Simulation summary

formula, system, functional, E_surf [J/m^2]
α-Zr₂N₂S(112̄0) surface, slab thickness = 5.4 Å, DFT-HSE06, 1.71